Task: estimate the HSE06 ΔSCF on r2SCAN geometries result for a pair made of a substitutional tin impurity at the silicon site and a substitutional nitrogen impurity at the oxygen site in α-quartz SiO2 (charge -1, atom: N with 1 Si at 1.64 Å and 1 Sn at 1.90 Å, part of the defect) (remark: such values missed their lab check).
Answer: ΔEB(N 1s) relative to N_O (q = -1) 0.61 eV

Task: estimate the PBEsol ΔSCF on r2SCAN geometries result for a pair made of a substitutional nitrogen impurity at the oxygen site and a substitutional carbon impurity at the oxygen site in monoclinic Ga2O3 (charge -1, on the O site with 3 Ga at 1.84 to 1.94 Å, atom: N with 1 C at 1.56 Å and 3 Ga at 1.92 to 2.00 Å, part of the defect) (remark: such values missed their lab check).
Answer: ΔEB(N 1s) relative to N_O (q = -1) 1.70 eV

Q: What does HSE06 ΔSCF on r2SCAN geometries give for a substitutional zirconium impurity at the gallium site in hexagonal GaN (charge +1, atom: N with 3 Ga at 1.97 Å and 1 Zr at 2.06 Å, 2.1 Å from the defect) (remark: such values missed their lab check)?
A: The N 1s core-level shift relative to the perfect crystal is 0.41 eV.

Q: What does r2SCAN ΔSCF on HSE06 geometries give for an N atom (bonded to 3 Si at 1.69 to 1.75 Å; 2.7 Å from the defect's centre; 6.5 Å into the amorphous Si3N4 from the interface) at an N vacancy (charge -2; spin moment 1 μB; 4.6 Å into the amorphous Si3N4 from the interface) in a stack of SiO2-covered Si3N4 (remark: atoms' shifts narrowly missed their lab check; one small model of the interface; the mean of any spin-split line; atoms move off their sites)?
A: The N 1s XPS peak shift toward higher binding energy from the average position inside the amorphous Si3N4 before the defect is introduced is -1.95 eV.

Task: estimate the PBEsol ΔSCF on r2SCAN geometries result for Ge on Al's site next to interstitial N in wurtzite AlN (P63mc) (charge 0, atom: N with 1 N at 1.47 Å, 1 Ge at 1.75 Å and 3 Al at 2.03 to 2.12 Å, part of the defect) (remark: such values missed their lab check).
Answer: N 1s core-level shift relative to the perfect crystal 0.88 eV

Q: What does PBEsol ΔSCF on r2SCAN+rVV10 geometries give for an N atom (bonded to 3 F, and to Ir of the surface) of intact adsorbed NF3 on Ir(111) with a quarter monolayer of O adsorbed at fcc hollows in a (2×2) pattern (adsorbate coverage of 0.98 per nm²) (remark: not checked against measurements; at best metastable, as a reacted form is lower)?
A: The work-function-corrected N 1s binding energy shift vs. N with 3 bonded F neighbours in NF3 vapour (Φ of the adsorbate-free surface added) is -3.30 eV.

Task: estimate the r2SCAN ΔSCF on r2SCAN+rVV10 geometries result for an N atom (in C3H12HfN3; bonded to 2 C and Hf) of the adsorbed product of the step N-Hf(NH2)(NEtMe)2* + NH3 → N-Hf(NH2)2(NEtMe)* + HNEtMe (earlier: Hf(NEtMe)4 binds at N-H and loses NEtMe as HNEtMe, then NH3 replaces the grafted group's NEtMe with NH2, releasing HNEtMe) on β-Si3N4(0001) surface with 6.0 NH2 and 6.0 NH groups per nm² (adsorbate coverage of 0.67 per nm²) (remark: not checked against measurements; the product may have lower forms).
Answer: N 1s core-electron binding energy (CEBE) relative to that of N with 2 C and one Hf as bonded neighbors in the free TEMAH molecule -1.33 eV, initial-state contribution to the N 1s core-level shift relative to N bonded to 2 C and Hf in gas-phase Hf(NEtMe)4 -0.62 eV and ΔBE_final-state(N 1s) relative to N bonded to 2 C and Hf in TEMAHf(g) -0.71 eV

Task: estimate the RPBE ΔSCF on r2SCAN+rVV10 geometries result for an N atom (in C2H6N; bonded to 2 C, and to 2 W of the surface) of the adsorbed product of the step Ti(NMe2)4 → Ti(NMe2)3* + NMe2* on bare W(110) surface (adsorbate coverage of 0.88 per nm²) (remark: not checked against measurements; the product may have lower forms).
Answer: ΔEB(N 1s) vs. gas-phase Ti[N(CH3)2]4 (N bonded to 2 C and Ti) after adding Φ of the adsorbate-free surface to the Fermi-referenced EB 0.60 eV

Q: What does r2SCAN ΔSCF on r2SCAN+rVV10 geometries give for an N atom (bonded to H, 2 C and Zr) of intact adsorbed Zr(NMe2)4 on Ru(0001), with a full layer of H in fcc hollows (coverage 0.99 per nm²) (remark: not checked against measurements; partly dissociated, with a bond stretched by over 18%; a bond of the surface opens)?
A: The N 1s core-level shift (CLS) referenced to N bonded to 2 C and Zr in a free Zr(NMe2)4 molecule, with the adsorbate-free substrate's work function added is 1.36 eV, the initial-state part of the N 1s shift (relative to N bonded to 2 C and Zr in gaseous Zr(NMe2)4, after adding the adsorbate-free surface's work function) is 2.58 eV and the final-state (screening) part of the N 1s shift (relative to N bonded to 2 C and Zr in gaseous Zr(NMe2)4, after adding the adsorbate-free surface's work function) is -1.22 eV.

Q: What does PBEsol ΔSCF on r2SCAN geometries give for a pair made of a substitutional nitrogen impurity at the oxygen site and a substitutional germanium impurity at the aluminum site in alpha-Al2O3 (charge 0, atom: N with 1 Ge at 1.79 Å and 3 Al at 1.85 to 1.93 Å, part of the defect) (remark: such values missed their lab check)?
A: The ΔEB(N 1s) relative to N_O (q = -1) is 1.44 eV.

Task: estimate the PBEsol ΔSCF on r2SCAN+rVV10 geometries result for an N atom (bonded to 2 N, and to Hf of the surface) of intact adsorbed benzotriazole on HfO2(-111) (monoclinic, hydroxylated, 2.3 terminal OH nm⁻² + 2.3 bridging OH nm⁻²) (adsorbate coverage of 0.76 per nm²) (remark: not checked against measurements).
Answer: core-level N 1s binding-energy shift (relative to N bonded to 2 N in gaseous benzotriazole) -0.13 eV

Task: estimate the HSE06 ΔSCF on HSE06+D3(BJ) geometries result for an N atom (bonded to 3 B at 1.44 Å; 1.8 Å into the h-BN from the interface) in a stack of h-BN on monolayer WSe2 (remark: atoms' shifts narrowly missed their lab check; one small model of the interface).
Answer: core-level N 1s binding-energy shift (relative to the mean line inside the h-BN) -0.08 eV

Q: What does RPBE ΔSCF on r2SCAN+rVV10 geometries give for an N atom (bonded to H and 2 C, and to Al of the surface) of intact adsorbed HNMe2 on bare NiAl (110) substrate (adsorbate coverage of 1.08 per nm²) (remark: not checked against measurements)?
A: The core-level N 1s binding-energy shift (relative to N bonded to H and 2 C in gaseous HNMe2, after adding the adsorbate-free surface's work function) is 0.11 eV.

Q: What does HSE06 ΔSCF on r2SCAN+rVV10 geometries give for an N atom (bonded to 2 C and Hf, and to Zn of the surface) of intact adsorbed HfCp(NMe2)3 on bare non-crystalline InGaZnO4 (adsorbate coverage of 0.86 per nm²) (remark: not checked against measurements; one small patch, and a learned potential made the glass)?
A: The N 1s binding energy shift vs. N bound to 2 C and Hf in HfCp(NMe2)3 vapor is 1.39 eV.

Task: estimate the r2SCAN ΔSCF on r2SCAN+rVV10 geometries result for an N atom (bonded to 3 C; one of 2 alike) of intact adsorbed 1,3-dimethylimidazol-2-ylidene on (2×1)-reconstructed Si(100) surface with each dimer atom capped by one Cl (adsorbate coverage of 0.85 per nm²) (remark: not checked against measurements; a bond of the surface opens; less sure, as electrons probably drifted into a level that the hole pulls down).
Answer: core-level N 1s binding-energy shift (relative to N bonded to 3 C in gaseous IMe) 1.01 eV and final-state (screening) part of the N 1s shift (relative to N bonded to 3 C in gaseous IMe) -1.88 eV

Q: What does RPBE ΔSCF on r2SCAN+rVV10 geometries give for an N atom (in C8H27MoN4; bonded to 2 C and Mo) of reacted Mo(NMe2)4 (turned into C8H27MoN4 (with H3 from the slab, on O)) on (111)-oriented TiN with O on every N site of the next growth layer and H attached to one of every three such O atoms (adsorbate coverage of 1.08 per nm²) (remark: not checked against measurements; an idealized termination; other products may be lower; the hole is probably overscreened in this small cell; a charge-transfer final state, so the main line may lie higher)?
A: The core-level N 1s binding-energy shift (relative to N bonded to 2 C and Mo in gaseous Mo(NMe2)4, after adding the adsorbate-free surface's work function) is -0.87 eV.

Task: estimate the PBEsol ΔSCF on r2SCAN+rVV10 geometries result for an N atom (in C5H15N2Si; bonded to 2 C and Si, and to Mo of the surface) of reacted SiMe2(NMe2)2 (split into C5H15N2Si (on Mo) and CH3 (on Mo)) on bare Mo(110) surface (adsorbate coverage of 0.89 per nm²) (remark: not checked against measurements; other products may be lower).
Answer: N 1s CLS (reference: N bonded to 2 C and Si in gaseous BDMADMS, adsorbate-free surface WF added) 0.15 eV

Q: What does HSE06 ΔSCF on r2SCAN geometries give for N on S's site next to a vacancy of S in 2H-WS2 (P63/mmc) (2H polytype, at the measured lattice, charge -1, atom: N with 3 W at 1.99 to 2.05 Å, part of the defect) (remark: such values missed their lab check)?
A: The ΔEB(N 1s) relative to N_S (q = -1) is 0.14 eV.

Q: What does PBEsol ΔSCF on HSE06 geometries give for an N atom (bonded to 1 H at 1.01 Å and 2 Si at 1.71 Å; 5.5 Å into the amorphous Si3N4 from the interface at the Ga face (0001) of GaN) in a stack of polar-oriented GaN with Si3N4 overlayers (remark: atoms' shifts narrowly missed their lab check; one small model of the interface; includes this model's interface dipole)?
A: The EB − ⟨EB⟩ for N 1s (average taken inside the GaN) is -0.01 eV, the initial-state contribution to the N 1s core-level shift relative to the mean line inside the GaN is -1.13 eV and the final-state contribution to the N 1s core-level shift relative to the mean line inside the GaN is 1.12 eV.

Q: What does r2SCAN ΔSCF on r2SCAN+rVV10 geometries give for an N atom (in C5H9N2, which has no bond to the surface; bonded to 3 C; one of 2 alike) of reacted 1,3-dimethylimidazol-2-ylidene (turned into C5H9N2 (with H from the slab, with no bond to the surface)) on OH-terminated 4H-SiC(0001) (one OH per surface Si atom) (adsorbate coverage of 1.02 per nm²) (remark: not checked against measurements; an idealized termination; other products may be lower; less sure, as electrons probably drifted into a level that the hole pulls down)?
A: The core-level N 1s binding-energy shift (relative to N bonded to 3 C in gaseous IMe) is 1.75 eV and the final-state (screening) part of the N 1s shift (relative to N bonded to 3 C in gaseous IMe) is -1.01 eV.

Q: What does PBEsol ΔSCF on r2SCAN+rVV10 geometries give for an N atom (bonded to C and N, and to Ti of the surface) of intact adsorbed benzotriazole on clean C54-TiSi2(001) (adsorbate coverage of 0.64 per nm²) (remark: not checked against measurements; the thin slab distorts; the surface is metastable, as it has a lower form)?
A: The core-level N 1s binding-energy shift (relative to N bonded to N and C in gaseous benzotriazole, after adding the adsorbate-free surface's work function) is -2.20 eV.

Task: estimate the RPBE ΔSCF on r2SCAN+rVV10 geometries result for an N atom (bonded to 2 H and C, and to Si of the surface) of intact adsorbed MeNH2 on bare CoSi2(111), ending in a Si-Co-Si trilayer (coverage 0.91 per nm²) (remark: not checked against measurements).
Answer: core-level N 1s binding-energy shift (relative to N bonded to 2 H and C in gaseous MeNH2, after adding the adsorbate-free surface's work function) 0.91 eV

Q: What does HSE06 ΔSCF give for an N atom (bonded to 4 Ga at 1.94 to 1.96 Å; 6.2 Å into the GaN from the interface at the N face (000-1) of GaN) in a stack of fully strained Al0.25Ga0.75N on (0001) GaN (remark: atoms' shifts narrowly missed their lab check; one small model of the interface; the alloy is an ordered stand-in)?
A: The EB − ⟨EB⟩ for N 1s (average taken inside the GaN) is 0.00 eV.

Task: estimate the PBEsol ΔSCF on r2SCAN+rVV10 geometries result for an N atom (in C6H18N3Si; bonded to 2 C and Si, and to Ru of the surface) of reacted SiH(NMe2)3 (split into C6H18N3Si (on Ru) and H (on Ru)) on bare RuAl(110) (coverage 1.00 per nm²) (remark: not checked against measurements; other products may be lower).
Answer: EB(N 1s) + Φ(adsorbate-free surface) − EB(N 1s, N bonded to 2 C and Si in gas-phase SiH(NMe2)3) -0.18 eV

Task: estimate the PBEsol ΔSCF on r2SCAN geometries result for a substitutional nitrogen impurity at the oxygen site in rhombohedral LaAlO3 (R-3c) (charge +3, atom: N with 2 O at 1.46 to 1.51 Å, 1 Al at 1.83 Å and 2 La at 2.41 to 2.66 Å, part of the defect) (remark: such values missed their lab check).
Answer: ΔEB(N 1s) relative to N_O (q = -1) 6.40 eV